Within r²SCAN molecular dynamics, one impact of a neutral 15 eV Ar atom on F-dosed clean W(110), 14.2 F atoms/nm² (incident along the normal, aimed at a point 0.1 Å from the middle of the widest gap between the top atoms, on a line that passes 1.92 Å from F 1.6 Å above the top and 1.74 Å from F 1.2 Å above the top, slab at 0 K) (remark: not checked against measurements; one trajectory, not a mean) is found to have a final translational energy E_f of scattered Ar of 5.17 eV, a fraction of incident energy retained by the reflected Ar of 34.4 %, an angle between the outgoing direction of the reflected Ar and the surface normal of 11 ° and an angle through which the reflected Ar projectile is deflected from its original direction of 169 °.
Within r²SCAN molecular dynamics, one impact of a neutral 25 eV Ar atom on initially bare TiN(100), after 5.6 exchanges per nm² of N for O (incident along the normal, on a line that passes 1.02 Å from O at the top and 1.35 Å from Ti 0.2 Å below the top, slab at 0 K) (remark: not checked against measurements; one trajectory, not a mean) is found to have a final translational energy E_f of scattered Ar of 4.11 eV, a fraction of incident energy retained by the reflected Ar of 16.4 %, an angle between the outgoing direction of the reflected Ar and the surface normal of 14 ° and an angle through which the reflected Ar projectile is deflected from its original direction of 166 °.
One impact of a neutral 50 eV Ar atom on O/Mo(110) (2×1), θ = 0.5 ML, threefold-hollow adsorption (incident along the normal, on a line that passes 0.97 Å from Mo 0.1 Å below the top and 1.70 Å from Mo at the top, slab at 0 K) was studied in RPBE molecular dynamics (remark: not checked against measurements; one trajectory, not a mean), where its final translational energy E_f of scattered Ar equals 5.35 eV and its fraction of incident energy retained by the reflected Ar equals 10.7 %.
Within r²SCAN molecular dynamics, one impact of a neutral 25 eV Ar atom on Si(100)-(2×1), with one H on each dimer atom, after 6.8 exchanges per nm² of H for F (incident along the normal, aimed at a point 0.1 Å from the highest Si atom, on a line that passes 0.59 Å from F 1.5 Å above the top and 0.10 Å from Si at the top, slab at 0 K) (remark: not checked against measurements; one trajectory, not a mean) is found to have a final translational energy E_f of scattered Ar of 0.75 eV, a fraction of incident energy retained by the reflected Ar of 3.0 %, an angle between the outgoing direction of the reflected Ar and the surface normal of 6 ° and an angle through which the reflected Ar projectile is deflected from its original direction of 174 °.
One impact of a neutral 25 eV Ar atom on Ge(100)-(2×1), with one Cl on each dimer atom (incident along the normal, on a line that passes 0.71 Å from Ge 2.6 Å below the top and 1.29 Å from Ge 4.0 Å below the top, slab at 0 K) was studied in r²SCAN molecular dynamics (remark: not checked against measurements; one trajectory, not a mean), where its final translational energy E_f of scattered Ar equals 3.25 eV, its fraction of incident energy retained by the reflected Ar equals 13.0 %, its angle between the outgoing direction of the reflected Ar and the surface normal equals 10 ° and its angle through which the reflected Ar projectile is deflected from its original direction equals 170 °.